Formula, Space group, Case, Functional, Remark, γ_surf [J/m^2]
ZrGeO3, #148, (0001) surface plane, r2SCAN+rVV10, -, 0.1
CuCd2InSe4, I-42m, (101) surface, r²SCAN, -, 0.4
Mn3Rh13, Im-3m, (100) surface, r²SCAN, -, 2.5
TiLuB4, #191, (0001) surface plane, r²SCAN, -, 3.2
ZnAg2SiTe4, #82, (001) surface plane, r2SCAN+rVV10, may be polar, 0.5
ZnAg2SiO4, #7, "(011) surface plane, alternative termination", r²SCAN, may be polar, 0.7
Ti3MnSe6, #148, (11-20) surface plane, r²SCAN, -, 0.5
Cu2TeSe3, #9, (010) surface plane, r²SCAN, -, 0.2